## LaMg2Ge2 (P-3m1)
WC results
N(E) within ~0.2 eV of EF: 0.546 states/eV per atom

## Cu2PdH2 (I4/mmm), on the lattice of Li2PdH2
r2SCAN results
N(E) within ~0.2 eV of EF: 0.207 states/eV per atom

## hexagonal C2WZr (P-6m2)
PBE results
N(E) within ~0.2 eV of EF: 0.174 states/eV per atom
mean Fermi speed: 5.028 10⁵ m/s

## α-elemental tin, +2% uniaxial deformation along [111]
r2SCAN results
N(E) within ~0.2 eV of EF: 0.041 states/eV per atom
strain energy: 3.354 meV atom⁻¹
σ (uniaxial, tension positive): 1.468 GPa

## cubic InNa (Fd-3m)
r2SCAN results
N(E) within ~0.2 eV of EF: 0.164 states/eV per atom
mean Fermi speed: 7.047 10⁵ m/s
isotropically averaged Drude plasma energy: 2.928 eV
ρ0λ averaged over transport directions: 45.59 10⁻¹⁶ Ω m²

## L12 LuPd3
r2SCAN results
remark: doubtful
N(E) within ~0.2 eV of EF: 0.481 states/eV per atom

## RuMo (P-3m1), on the lattice of RuIr
optB88-vdW results
N(E) within ~0.2 eV of EF: 0.927 states/eV per atom
mean Fermi speed: 4.435 10⁵ m/s

## Ti2CN (R3m)
BLYP results
N(E) within ~0.2 eV of EF: 0.473 states/eV per atom
mean Fermi speed: 3.541 10⁵ m/s